{"compound": "cubic Sc₆TlPbC₂", "space_group": "No. 225", "method": "r2SCAN", "net moment [μB/atom]": 0.00}
{"compound": "Zr2Fe3Ni", "space_group": "R-3m", "method": "r2SCAN", "net moment [μB/atom]": 0.00}
{"compound": "monoclinic Li₂TiSe₃", "space_group": "No. 12", "method": "r2SCAN+rVV10", "net moment [μB/atom]": 0.00}
{"compound": "Sc3FeC4", "space_group": "Immm", "method": "r2SCAN", "net moment [μB/atom]": 0.06}
{"compound": "trigonal Li₂PtF₆ (lithium hexafluoroplatinate(IV))", "space_group": "No. 162", "method": "r2SCAN", "net moment [μB/atom]": 0.00}
{"compound": "trigonal Ag₂ZrBr₆", "space_group": "No. 163", "method": "r2SCAN+rVV10", "net moment [μB/atom]": 0.00}
{"compound": "SbBO3", "space_group": "Cc", "method": "r2SCAN", "net moment [μB/atom]": 0.00}
{"compound": "orthorhombic Na₃H(OH)₂", "space_group": "No. 44", "method": "r2SCAN", "net moment [μB/atom]": 0.00}
{"compound": "Rb2PoBr6", "space_group": "I4/m", "method": "r2SCAN+rVV10", "net moment [μB/atom]": 0.00}
{"compound": "trigonal Bi₂Ti₂S₅", "space_group": "No. 164", "method": "r2SCAN+D4", "net moment [μB/atom]": 0.00}
{"compound": "tetragonal CaRu₂As₂", "space_group": "No. 139", "method": "r2SCAN", "net moment [μB/atom]": 0.00}
{"compound": "orthorhombic Ac₂SnTe₄Se₃", "space_group": "No. 63", "method": "r2SCAN+rVV10", "net moment [μB/atom]": 0.00}